Simulation summary

At the PBEsol on r2SCAN geometries level, an extra In atom in amorphous CaMgSi2O6 (charge 0, mean over cells' lowest sites) (remark: not checked against measurements; a learned potential made the glass) shows a solution energy (against bulk In) of 2.59 eV and a solution energy (against a free In atom) of -0.13 eV.